Simulation summary

crystal, case, functional, remark, result
interstitial C at the coincidence interface of B20 CoSi(001) with Ru(0001), "most stable interstitial site, one solute atom per 0.96 nm², matched at 5:15 surface cells, rotated by 11.6°, Ru strained by 2.5% and -1.4%", r²SCAN, "not checked against measurements; an idealized interface, with no sites tried inside the Ru; the host has moments that may be an artifact; the interface was relaxed in a higher electronic state", E_seg relative to a bulk CoSi interstitial site (negative = bound) -3.33 eV
second transition state in the aqueous cleavage of the Ge-O bond of Ge(OH)3-OSiH3 (a cluster model of SiGe's oxide) by HBr, "3 further explicit waters, etchant at 1 mol/L, its parts already together, associative path; at this point: Ge-O breaks", ωB97M-V/SMD//B3LYP-D4, -, bond order (Wiberg) of the Ge–O linkage to the departing fragment 0.17; IAO partial charge of the central Ge 1.54 e; IAO-derived partial atomic charge on the O being displaced -0.88 e